First-principles data

| crystal | symmetry | system | method | remark | result |
|---|---|---|---|---|---|
| Mn2NiAuBi2 | R3m | - | PBE | - | average volume per atom 21.4 Å³ per atom |
| Nb2Se3Te | - | 2D form, biaxially strained in plane by +3% | r2SCAN | doubtful | E_vac − E_F 5.61 eV |
| GeCuPF | P4/mmm | - | r2SCAN | - | density of electronic states g(E) within roughly 0.2 eV on either side of the Fermi level 0.147 states/eV per atom; G_H 52.30 GPa; E_VRH 131.3 GPa; elastic stiffness coefficient c11 137.1 GPa; elastic stiffness coefficient c12 32.76 GPa; elastic stiffness coefficient c13 54.49 GPa |
| Sc2InAlO6 | R3 | +2% biaxial strain parallel to (0001) | LDA | - | computed lowest direct band-gap energy E_dir 2.949 eV |
| TaNbP2 | Imm2 | - | LAK | doubtful: it includes the strain energy of another functional's geometry | energy relative to the C2 ordering -0.470 meV atom⁻¹ |
| Cs2Fe2Ta4O13 | C2/m | - | r2SCAN | - | magnetic moment 0.38 μB/atom |
| NbNiAl2 | Fm-3m | at 4.5 GPa | PBEsol | - | density of electronic states g(E) within roughly 0.2 eV on either side of the Fermi level 0.964 states/eV per atom; mean carrier speed at the Fermi energy 2.879 10⁵ m/s |
| SrAg2ZrS4 | Cmm2 | - | PBE | doubtful | mean clamped-ion dielectric constant 7.564 |